First-principles data

Crystal  Space group  System  Functional  Electron affinity (EA) [eV]
HfZr2TiS8  P2  two-dimensional (2D) nanosheet, 2 layers  HSE06+D3  5.30